Calculated properties

| Crystal | Symmetry | Case | Functional | Remark | Result |
|---|---|---|---|---|---|
| Ag3AuBaMg6 | P-6m2 | - | DFT-LDA | doubtful: it includes the strain energy of another functional's geometry | ΔEf -0.31 eV/atom |
| Br4Cu2KLi(001) slab | I222 | 12.5 Å film | r2SCAN meta-GGA | - | computed bandgap energy 2.53 eV |
| AgGaZn2 | P4/mmm | - | DFT-LDA | doubtful: it includes the strain energy of another functional's geometry | ΔEf 0.01 eV/atom |
| Cu5Ga7Sc | C2 | neutral C interstitial, 26-atom cell | DFT (PBEsol) | - | near-Fermi-level density of states (DOS, window half-width ≈ 0.4 eV) 0.270 states/eV per atom |
| Ru2Ta(101) slab | I41/amd | 7.6 Å film | HSE06 hybrid DFT | - | near-Fermi-level density of states (DOS, window half-width ≈ 0.2 eV) 0.662 states/eV per atom |
| BaS4Sr3 | P4/mmm | neutral Sr vacancy (site 2 of 2), 32-atom cell | optPBE-vdW | doubtful: the moment doesn't fit the electron count, so bands are partly filled on this k-mesh | computed largest energy gap near the Fermi level 2.466 eV; computed gap between the highest occupied and lowest unoccupied levels 0.000 eV |
| Br5Li3Tl2 | C2/m | - | r²SCAN+SOC | doubtful: it includes the strain energy of another functional's geometry | ΔEf -1.48 eV/atom |
| Ca4Se5Y(110) slab | I4/mmm | 11.6 Å film | DFT (PBEsol) | - | surface formation energy 0.46 J m-2 |
| Ti3TaSn2 | P-3m1 | - | r2SCAN meta-GGA | - | near-Fermi-level density of states (DOS, window half-width ≈ 0.4 eV) 0.756 states/eV per atom |
| Nb5Ta2Ti | I4/mmm | neutral antisite Ti on the Nb sublattice (next to 8 Nb), 32-atom cell | r²SCAN+rVV10+SOC | - | near-Fermi-level density of states (DOS, window half-width ≈ 0.4 eV) 1.487 states/eV per atom |
| TlSe-type InKS2(101) slab | - | 12.6 Å film | r2SCAN meta-GGA | - | surface formation energy 0.52 J m-2 |
| RbTlI2 | R3m | - | DFT (PBEsol) | - | cell volume per atom 44.6 Å³/atom |
| NiSiTa(100) slab | Pnma | 6.2 Å film | HSE06 hybrid DFT | - | near-Fermi-level density of states (DOS, window half-width ≈ 0.2 eV) 0.702 states/eV per atom |
| celestite (strontium sulfate) | - | (001)-oriented surface, 3.4 Å film | MACE-MPA-0 (machine-learned potential) | - | surface formation energy 0.43 J m-2 |
| MoZn3 | Pm-3m | neutral C interstitial, 32-atom cell, Zn-rich | r²SCAN+SOC | - | formation energy 1.61 eV |
| AuIr2Si2(101) slab | I4/mmm | 10.4 Å film | HSE06 hybrid DFT | doubtful: it includes the strain energy of another functional's geometry | surface formation energy 2.12 J m-2 |